a collision-limit estimate on r2SCAN-D4//PBE0-D3(BJ) run on the gas-phase reaction Mo(EtCp)(CO)2(NO) → Mo(EtCp)(CO)2 + NO (remark: not checked against measurements; a ground state's spin is unsure) finished: log10 of the upper limit to the high-pressure-limit rate constant (s⁻¹) at 200 °C = -21.7, log10 of the upper limit to the high-pressure-limit rate constant (s⁻¹) at 300 °C = -14.5, log10 of the upper limit to the high-pressure-limit rate constant (s⁻¹) at 400 °C = -9.5
a collision-limit estimate on CCSD(T)//PBE0-D3(BJ) run on gas-phase reaction SbH2(OH) → SbH2 + OH (remark: not checked against measurements) finished: log10 of the upper limit to the high-pressure-limit rate constant (s⁻¹) at 200 °C = -17.3, log10 of the upper limit to the high-pressure-limit rate constant (s⁻¹) at 300 °C = -11.3, log10 of the upper limit to the high-pressure-limit rate constant (s⁻¹) at 400 °C = -7.0